Simulation summary

When Nb2Re2Se5Te3 (P3m1) is calculated with rev-vdW-DF2, the volume per atom is 22.9 Å³ per atom.